Simulation summary

Formula  Symmetry  Case  Method  WF [eV]
RhPd4  R-3m  (10-11) surface, 7.1 Å film  GAM  4.75